Crystal & Space group & System & Theory & Calculated smallest direct gap from G₀W₀, neglecting the electron–hole interaction [eV] \\
\hline
RbGe$_{3}$TaO$_{9}$ & No. 188 & gap: G0W0 & G₀W₀@r2SCAN & 6.70 \\